| Crystal | Case | Method | Remark | Bader charge of Hf (ground state) [e] | Bader charge of Hf (with the core hole, counting its charge) [e] |
|---|---|---|---|---|---|
| aminated m-HfO2(001) with 3.8 bridging NH2/nm² and 3.8 bridging OH/nm² | surface Hf atom (bonded to 5 O and N; 1.3 Å below the surface's top heavy atom; one of 4 alike) | r2SCAN on r2SCAN+rVV10 geometries | the surface is metastable, as it has a lower form | 2.57 | 2.71 |